PBEsol at r2SCAN's lattice gives C at the As position paired with Si at the Ga position in cubic GaAs (C3v-symmetric defect, net charge 0) a length of the C–Si bond at the defect center in a supercell of 64 lattice sites with single-k-point sampling of 1.919 Å.